- Rb2SrO2 (space group P-3m1, trigonal): GGA-PBEsol (remark: doubtful: the gap is so narrow that the bands may be inverted) average electron effective mass 0.19 m_0
- Ba2MnTeO6 (space group Fm-3m, cubic): SCAN (remark: not the ground state) net magnetic moment μ 0.50 μ_B/atom
- GaBr2I (space group P63/mmc), -0.5% biaxial strain in the (11-20) plane: r²SCAN relative permittivity ε_r (electronic contribution, averaged over directions) 4.711, static refractive index n(0) averaged over directions 2.170
- PbHg2MgTe4 (space group I-4): DD-RSH-CAM+SOC calculated energy band gap 1.30 eV